At the r2SCAN meta-GGA level, a pair made of F on the O site and C on the Si site in α-quartz SiO2 (most stable configuration of each charge state) (remark: depends on the cell's size; not checked against measurements) shows a lowest eigenvalue of the elastic dipole tensor in charge state -1, with the Fermi level at the VBM (positive for lattice expansion) of -16.4 eV, a middle eigenvalue of the elastic dipole tensor, charge state -1, EF at the valence band maximum (positive for lattice expansion) of -5.9 eV and a largest eigenvalue of the defect force-dipole tensor at charge -1, with the Fermi level at the valence band edge (positive when the defect expands the lattice) of 1.6 eV.
According to harmonic transition-state theory on optB88-vdW//rev-vdW-DF2, the reaction CH3C(C)NCHCHN* → CH3CC* + NCHCHN* on Al/Ni-terminated NiAl(110) (remark: the same calculation in rev-vdW-DF2 missed its lab check on barriers) has a log10 of the forward rate coefficient in s⁻¹ at 200 °C of 3.1, a log10 of the forward rate coefficient in s⁻¹ at 300 °C of 4.9, a log10 of the forward rate coefficient in s⁻¹ at 400 °C of 6.1 and a common logarithm of the rate constant of the back reaction in s⁻¹ per site, at 300 °C and unit coverages of 3.2.
According to harmonic transition-state theory on optB88-vdW//rev-vdW-DF2, splitting of chemisorbed HCl into chlorine and hydrogen adatoms on Rh(111) pre-covered by chlorine at 4.0 atoms/nm² (in-plane cell area 1.01 nm²) (remark: the same calculation in rev-vdW-DF2 missed its lab check on clean surfaces' barriers; any barrier to entering the layer is left out; the saddle is mainly another motion than the bond's breaking) has a log10 of the reactive sticking coefficient at 300 °C, neglecting site blocking by the layer of 0.0.
At the HSE06 on r2SCAN geometries level, an In atom (bonded to 5 O; 3.10 Å from the defect) at an O vacancy holding one H (charge +1; as H on metal; the missing O was bonded to 1 Ga and 2 Zn; nearest metals Ga at 1.8 Å, Zn at 2.1 Å, Zn at 2.8 Å, In at 3.1 Å and Ga at 3.7 Å) in reduced-density amorphous InGaZnO4 (ρ = 4.75 g cm⁻³) (remark: such values missed their lab check, which had only other elements; a learned potential made the glass) shows a quadrupole coupling constant C_Q of ¹¹⁵In of -148 MHz.
At the optB88-vdW//rev-vdW-DF2 level, the reaction Ir(MeCp)(cod)(g) + 7 N2H4(g) → Ir(s) + 14 HCN(g) + 33/2 H2(g) (cod: 1,5-cyclooctadiene) (remark: this method missed its lab check, putting depositions too far uphill) shows a ZPE-uncorrected reaction energy (electronic energies only) of 15.40 eV, a Gibbs reaction energy at 200 °C, all gases at 1 bar each of -4.47 eV, a Gibbs reaction energy at 300 °C, all gases at 1 bar each of -7.67 eV and a Gibbs reaction energy at 400 °C, all gases at 1 bar each of -10.91 eV.
According to scalar-relativistic r2SCAN, an isolated Mg⁰–Pb⁰ atom pair (lowest state found, referenced to the free atoms) (remark: not checked against measurements; lacks spin-orbit coupling, which matters here) has an interaction potential at an internuclear distance of 1 Å of 130.0 eV, an interaction potential at an internuclear distance of 1.1 Å of 84.24 eV, an interaction potential at an internuclear distance of 1.2 Å of 55.75 eV, an interaction potential at an internuclear distance of 1.3 Å of 37.57 eV, an interaction potential at an internuclear distance of 1.4 Å of 25.67 eV and an interaction potential at an internuclear distance of 1.5 Å of 17.68 eV.
According to PBEsol (partly with r2SCAN force constants) + T-matrix and Boltzmann transport, Ni on Zn's site in wurtzite ZnO in P63mc (charge +1, 3 unpaired electrons, no free-carrier scattering, averaged over directions) (remark: the same calculation in r2SCAN missed its lab check on dopants that give free carriers; the defect's scattering is probably a little low; leaves out scattering by the defect's spin or reorientation) has a lattice contribution to the thermal conductivity at room temperature with 1 × 10¹⁷ defects per cm³ of 46.4 W/(m·K), a κ_lat(300 K) at a defect concentration of 1×10¹⁸ cm⁻³ of 46.3 W/(m·K), a phononic thermal conductivity at room temperature with 1 × 10¹⁹ defects per cubic centimetre of 46.0 W/(m·K), a 300 K lattice thermal conductivity at a defect density of 1E20 cm-3 of 43.1 W/(m·K) and a phononic thermal conductivity at room temperature with 1 × 10²¹ defects per cubic centimetre of 29.7 W/(m·K).
At the B2GP-PLYP-D3(BJ)//ωB97X-D3(BJ) level, the gas-phase ion-pair formation e⁻ + ZrCl3(NMe2) → ZrCl2(NMe2)⁺ + Cl⁻ + e⁻ (remark: not checked against measurements) shows a minimum energy thermochemically required for the reaction at 0 K of 8.29 eV.
According to RPBE//rev-vdW-DF2, SiH3Cl* on Si-terminated tetragonal MoSi2(112) with Mo* preadsorbed at 19.4 nm⁻² (in-plane cell area 1.24 nm²) (remark: the same calculation in rev-vdW-DF2 missed its lab check on clean surfaces; an adsorbed state may be short-lived; it may split as it lands) has an energy of adsorption (negative = exothermic) of -0.30 eV.
According to RPBE//rev-vdW-DF2, bond scission in Mo(NH)(CO)3* to give Mo(NH)(CO)2* and CO* on a β-Mo2N(001) slab terminated by Mo and N atoms (remark: this method puts whole depositions too far uphill) has an energy of reaction with all species adsorbed separately of -0.08 eV.
At the r2SCAN meta-GGA level, the F_O defect in a-In-Ga-Zn-O with a cation ratio of In:Ga:Zn = 10:1:1 (site-averaged, EF at the CBM, relative to ½F2 and ½O2) (remark: a learned potential made the glass; not checked against measurements; some sites trap no further electrons) shows a ΔEf (charge +1) of -1.54 eV.
According to ωB97M-V//ωB97X-D3(BJ), the gas-phase dissociation ZnEt2(OH2)⁺ → ZnEt2 + H2O⁺ (remark: not checked against measurements) has a dissociation energy at 0 K of 5.14 eV.